Co6InN3 (space group P4mm) by r2SCAN → volume per atom 16.1 Å3/atom
Sr3VSb3 (space group Pnma, no. 62) by r2SCAN → formation enthalpy -0.95 eV per atom
XeBr2 (space group P2_1/c, no. 14) by r2SCAN+rVV10 → net magnetic moment μ 0.00 Bohr magnetons per atom
Fr2NaInCl6 (space group Fm-3m, no. 225) by HSEsol → formation enthalpy -1.80 eV per atom
YCo2Al2B (space group P4/mmm, no. 123) by r2SCAN → theoretical density 5.33 g/cm^3, energy above the convex hull of competing phases 71 meV atom⁻¹, energy of cohesion 4.96 eV per atom, electronic DOS g(EF) 0.40 per eV per atom
Ti7B3 (space group P2_1/m, no. 11) by r2SCAN → formation enthalpy -0.51 eV per atom
Ba2AsI (space group R-3m) by HSE06 → volume per atom 42.3 Å3/atom
Ba6In4NOClF24 (space group Pm), start: r²SCAN by G₀W₀@r2SCAN → minimum direct G0W0 band gap (r2SCAN starting point) 4.14 eV, difference between the direct and fundamental band gaps (G0W0 from r2SCAN) 0.17 eV
ZnSiO2 (space group R-3m, no. 166) by r2SCAN → calculated VBM–CBM gap 0.00 eV
BaGe2As2 (space group P42mc) by r2SCAN → theoretical density 5.34 g/cm^3, energy above the convex hull of competing phases -17 meV atom⁻¹, energy of cohesion 3.73 eV per atom [observed: density 5.37 g/cm³ (single crystal, measured density)]
(031)-oriented Ni2Pd13 surface (space group P-1, no. 2) by r2SCAN → work function φ 5.06 eV
FeO (space group I-4m2, no. 119), double counting: following, bands: pbesol, kelvin: 600 by PBEsol+DMFT at 600 K, paramagnetic → Eg (DMFT, paramagnetic) 1.3 eV, largest screened local moment along one axis from paramagnetic DMFT 3.83 μ_B, maximum root-mean-square z component of the instantaneous local moment in DMFT 3.85 μ_B
Fr4SrCdPo4 (space group I222, no. 23), compare: mixture by PBEsol against the same mixture relaxed again → formation energy with respect to competing phases (PBEsol) 43 meV atom⁻¹
DyCrTeO6 (space group P-31c, no. 163) by r2SCAN+U → formation enthalpy -2.42 eV per atom
Cr4OF14 (space group C2/m, no. 12) by r2SCAN+U+rVV10 → calculated VBM–CBM gap 1.00 eV
Ca4NiO5 (space group Pmn2_1, no. 31) by r2SCAN+U → net magnetic moment μ 0.00 Bohr magnetons per atom